First-principles data

Formula & Space group & Theory & Result \\
\hline
Br6GeInSc & P312 & r2SCAN+rVV10 shifted to the HSE06 gap & n(E ⊥ c) at 589 nm 2.34; refractive index nc at 589 nm 2.28 \\
AgBaO6Se2 & C2/c & r2SCAN shifted to the HSE06 gap & 589 nm refractive index along an indicatrix axis inclined at 19° to a 1.75; principal refractive index at 589 nm (axis inclined 19° to c) 2.03; b-axis refractive index at 589 nm 2.98 \\
CaO4Te & P2/c & r2SCAN shifted to the HSE06 gap & 589 nm refractive index along an indicatrix axis inclined at 22° to a 1.86; b-axis refractive index at 589 nm 1.89; principal refractive index at 589 nm (axis inclined 26° to c) 1.93 \\
BiCsF6K & P-31c & r2SCAN shifted to the HSE06 gap & n(E ⊥ c) at 589 nm 1.49; refractive index nc at 589 nm 1.48 \\